DFT results

With DFT-PBEsol, we obtain for the ordered PtGe$_{0.5}$Sn$_{0.5}$(100) surface in Pmmn (7.9-Å-thick slab) (remark: doubtful) a density of states within about 0.2 eV of the Fermi level of 0.480 states/eV per atom. With vdW-DF, we obtain for the Cu$_{4}$La$_{5}$Zn(101) surface in P4/mmm (14.1-Å-thick slab) a density of states within about 0.2 eV of the Fermi level of 0.919 states/eV per atom. With DFT-PBEsol, we obtain for the (100) surface of HfZrCoAs in P21/m (9.9 Å film) a density of states within about 0.2 eV of the Fermi level of 0.756 states/eV per atom. With TM, we obtain for a (100) film of MoCo2Pt (about 7 Å thick) a density of states within about 0.2 eV of the Fermi level of 1.053 states/eV per atom, a spin polarisation near the Fermi level of -22.18 % and a largest spin moment on one atom of 1.465 μB. With r2SCAN+SOC, we obtain for the C$_{3}$Nb$_{2}$V$_{2}$(001) surface in C2/m (5.0-Å-thick slab) a density of states within about 0.2 eV of the Fermi level of 0.580 states/eV per atom. With DFT-HSE06, we obtain for the Al$_{4}$IrNi$_{2}$Rh(11-20) surface in R-3m (6.2-Å-thick slab) a density of states within about 0.2 eV of the Fermi level of 0.342 states/eV per atom. With DFT-PBEsol, we obtain for the La$_{3}$N$_{6}$V$_{2}$(101) surface in I4/mmm (11.4-Å-thick slab) a density of states within about 0.2 eV of the Fermi level of 0.291 states/eV per atom. With SG4, we obtain for the Ca$_{2}$Ga$_{3}$Ni$_{2}$(100) surface in C2/m (13.4-Å-thick slab) a density of states within about 0.2 eV of the Fermi level of 0.581 states/eV per atom. With DFT-HSE06, we obtain for CuGa$_{4}$Pt in P4/mmm a density of states within about 0.2 eV of the Fermi level of 0.276 states/eV per atom. With DFT (LDA), we obtain for CSbTi$_{2}$ in P6$_{3}$/mmc a density of states within about 0.2 eV of the Fermi level of 0.702 states/eV per atom. Calculations on the ordered YTe$_{0.5}$S$_{0.5}$(11-20) surface in R3m (4.0-Å-thick slab) with DFT-r2SCAN yield a density of states within about 0.2 eV of the Fermi level of 0.820 states/eV per atom. With TM, we obtain for the AlTa(11-20) surface in P6$_{3}$/mmc (8.7-Å-thick slab) (remark: doubtful) a density of states within about 0.2 eV of the Fermi level of 0.699 states/eV per atom. With DFT-PBEsol, we obtain for the (100) surface of YRhPO in P4/nmm (5.9 Å film) a density of states within about 0.2 eV of the Fermi level of 0.526 states/eV per atom. With SCAN+rVV10, we obtain for the Ag$_{5}$Sc$_{4}$Zr(101) surface in P4/mmm (9.9-Å-thick slab) a density of states within about 0.2 eV of the Fermi level of 0.948 states/eV per atom. With HSE12s, we obtain for Hf6AgSb2 in P-62m a density of states within about 0.2 eV of the Fermi level of 0.514 states/eV per atom. With DFT-HSE06, we obtain for the AgNiSe$_{3}$(010) surface in C2/m (11.6-Å-thick slab) a density of states within about 0.2 eV of the Fermi level of 0.320 states/eV per atom. With DFT-r2SCAN, we obtain for monoclinic TaNbMoP3(010) surface in Cm (6.5 Å film) a density of states within about 0.2 eV of the Fermi level of 0.692 states/eV per atom. With r2SCAN+rVV10, we obtain for the CNi$_{6}$Zn$_{2}$(111) surface in Fm-3m (8.3-Å-thick slab) (remark: doubtful) a density of states within about 0.2 eV of the Fermi level of 0.645 states/eV per atom. Calculations on the Co$_{2}$MoRh(11-20) surface in P3m1 (4.0-Å-thick slab) with r2SCAN+rVV10 yield a density of states within about 0.2 eV of the Fermi level of 0.818 states/eV per atom, a spin polarisation near the Fermi level of -28.78 % and a largest spin moment on one atom of 2.191 μB. Calculations on the Co$_{2}$MgZr(110) surface in Fm-3m (6.5-Å-thick slab) with DFT-HSE06 yield a density of states within about 0.2 eV of the Fermi level of 0.635 states/eV per atom. With DFT (LDA), we obtain for the (100) surface of Sc2Ti2Sn2O in I4/mmm (10.3 Å film) a density of states within about 0.2 eV of the Fermi level of 1.077 states/eV per atom. With DFT-PBEsol, we obtain for the Rh$_{5}$TiZn$_{2}$(100) surface in I4/mmm (3.9-Å-thick slab) a density of states within about 0.2 eV of the Fermi level of 1.328 states/eV per atom. With DFT-r2SCAN, we obtain for the (101) surface of Fe4Pt5Ni in P4/mmm (10.6 Å film) a density of states within about 0.2 eV of the Fermi level of 0.632 states/eV per atom, a spin polarisation near the Fermi level of -51.50 % and a largest spin moment on one atom of 3.417 μB. With DFT-PBEsol, we obtain for the (110) surface of Co2Pd2Ni in I4mm (3.7 Å film) a density of states within about 0.2 eV of the Fermi level of 1.326 states/eV per atom, a spin polarisation near the Fermi level of -65.62 % and a largest spin moment on one atom of 1.984 μB.